Calculated properties

TiCrCo<sub>4</sub> [F-43m, No. 216], ε<sub>biax</sub> = -2.25% in the (001) plane by DFT-PBE → electronic density of states near the Fermi level (within about 0.2 eV) 1.428 states/eV per atom, spin polarisation of the electronic states near the Fermi level -13.54 %, maximum atom-resolved spin moment 2.294 μ_B, elastic strain energy 10.83 meV/atom, mean in-plane stress σ<sub>∥</sub> (positive = tensile) -6.510 GPa
Ni<sub>5</sub>AuSn<sub>2</sub> [Amm2, No. 38], uniaxial [010] strain of -4.5%, laterally clamped by DFT-PBEsol → electronic density of states near the Fermi level (within about 0.2 eV) 0.513 states/eV per atom, elastic strain energy 25.94 meV/atom, σ<sub>uniaxial</sub> (tensile > 0) -14.78 GPa
FeCo<sub>2</sub>Pt<sub>2</sub> [I4/mmm, No. 139] by DFT-PBE → electronic density of states near the Fermi level (within about 0.2 eV) 0.911 states/eV per atom, spin polarisation of the electronic states near the Fermi level -54.98 %, maximum atom-resolved spin moment 2.739 μ_B
Co<sub>4</sub>HfZrSi<sub>4</sub> [Cmmm, No. 65], applied [010]–[100] shear of +3.6% by DFT-PBEsol → electronic density of states near the Fermi level (within about 0.2 eV) 0.522 states/eV per atom, elastic strain energy 6.511 meV/atom, shear stress 4.416 GPa
Fe2CoNi [P3m1] by DFT-PBEsol → electronic density of states near the Fermi level (within about 0.2 eV) 1.760 states/eV per atom, mean carrier speed at the Fermi energy 2.126 10⁵ m/s
Ta<sub>3</sub>NbC<sub>4</sub> [C2/m, No. 12], uniaxially strained by +1.6% along [010] by WC → electronic density of states near the Fermi level (within about 0.2 eV) 0.342 states/eV per atom
Ga<sub>2</sub>BiBr [P-6m2, No. 187], at the lattice parameters of Ga<sub>2</sub>BiI by revPBE → electronic density of states near the Fermi level (within about 0.2 eV) 0.241 states/eV per atom
perovskite-type Mn4C [Pm-3m], -1% biaxial strain in the (111) plane by TPSS (remark: doubtful) → electronic density of states near the Fermi level (within about 0.2 eV) 0.720 states/eV per atom, spin polarisation of the electronic states near the Fermi level 36.34 %, maximum atom-resolved spin moment 3.459 μ_B
Ti6SnSb [P-6m2], at 7.5 GPa by DFT (LDA) → electronic density of states near the Fermi level (within about 0.2 eV) 1.170 states/eV per atom
SnSi<sub>4</sub>C<sub>2</sub>Ge<sub>3</sub> [Cm, No. 8] by DFT-r2SCAN → electronic density of states near the Fermi level (within about 0.2 eV) 0.038 states/eV per atom
B2 TiRu, +1.6% (110) biaxial strain, out-of-plane dimension fixed by DFT-PBEsol → electronic density of states near the Fermi level (within about 0.2 eV) 0.270 states/eV per atom, mean carrier speed at the Fermi energy 6.356 10⁵ m/s, elastic strain energy 11.61 meV/atom, mean in-plane stress σ<sub>∥</sub> (positive = tensile) 7.862 GPa
TaWS<sub>3</sub>Se [P3m1, No. 156] by DFT (LDA) → electronic density of states near the Fermi level (within about 0.2 eV) 0.409 states/eV per atom
HfTiSi<sub>2</sub> [P2<sub>1</sub>/m, No. 11], ε<sub>biax</sub> = +3% in the (100) plane by DFT-PBE → electronic density of states near the Fermi level (within about 0.2 eV) 0.301 states/eV per atom, elastic strain energy 25.03 meV/atom, mean in-plane stress σ<sub>∥</sub> (positive = tensile) 8.026 GPa
Fe<sub>2</sub>Pt<sub>3</sub>Pd<sub>3</sub> [P4mm, No. 99], ε<sub>biax</sub> = -2.25% in the (001) plane by DFT-PBE → electronic density of states near the Fermi level (within about 0.2 eV) 1.022 states/eV per atom, spin polarisation of the electronic states near the Fermi level -40.48 %, maximum atom-resolved spin moment 3.264 μ_B, elastic strain energy 11.89 meV/atom, mean in-plane stress σ<sub>∥</sub> (positive = tensile) -5.989 GPa
TiMoRu6 [P-6m2], +1.6% biaxial strain in the (11-20) plane by LDA (VWN) → electronic density of states near the Fermi level (within about 0.2 eV) 1.271 states/eV per atom
NaScMn<sub>4</sub>As<sub>4</sub> [C2/m, No. 12], ε<sub>biax</sub> = +1% in the (010) plane by DFT-PBEsol → electronic density of states near the Fermi level (within about 0.2 eV) 0.627 states/eV per atom, spin polarisation of the electronic states near the Fermi level -22.65 %, maximum atom-resolved spin moment 1.943 μ_B, elastic strain energy 1.076 meV/atom, mean in-plane stress σ<sub>∥</sub> (positive = tensile) 0.972 GPa
PdNi2 [P63/mmc] by WC → electronic density of states near the Fermi level (within about 0.2 eV) 1.983 states/eV per atom, spin polarisation of the electronic states near the Fermi level -70.75 %, maximum atom-resolved spin moment 0.677 μ_B
Co4InGe3 [R3] by DFT-PBEsol → electronic density of states near the Fermi level (within about 0.2 eV) 0.772 states/eV per atom, spin polarisation of the electronic states near the Fermi level -49.42 %, maximum atom-resolved spin moment 0.273 μ_B
TiMo<sub>3</sub>CN<sub>3</sub> [P3m1, No. 156], +1.6% (0001) biaxial strain, out-of-plane dimension fixed by DFT-PBEsol → electronic density of states near the Fermi level (within about 0.2 eV) 0.330 states/eV per atom, elastic strain energy 12.19 meV/atom, mean in-plane stress σ<sub>∥</sub> (positive = tensile) 12.16 GPa
WMoP2Br2 [P-6m2], pressurized to 4 GPa by PBE+D3(BJ) → electronic density of states near the Fermi level (within about 0.2 eV) 0.830 states/eV per atom
Sr<sub>2</sub>TiRuO<sub>6</sub> [P4/mmm, No. 123], ε<sub>biax</sub> = +1.6% in the (001) plane by DFT-r2SCAN → electronic density of states near the Fermi level (within about 0.2 eV) 0.149 states/eV per atom
Fe3Co [Cmmm] by DFT-PBE → electronic density of states near the Fermi level (within about 0.2 eV) 0.713 states/eV per atom, mean carrier speed at the Fermi energy 3.610 10⁵ m/s, spin polarisation of the electronic states near the Fermi level -16.85 %, maximum atom-resolved spin moment 2.518 μ_B
TaMoTe<sub>4</sub> [Pm, No. 6] by vdW-DF-cx → electronic density of states near the Fermi level (within about 0.2 eV) 0.609 states/eV per atom, VRH shear modulus G 33.80 GPa, Young's modulus E in the Hill approximation 83.70 GPa, Poisson's ratio (Voigt–Reuss–Hill average) 0.238
La2BiO2 [I4/mmm] by DFT-PBEsol → electronic density of states near the Fermi level (within about 0.2 eV) 0.156 states/eV per atom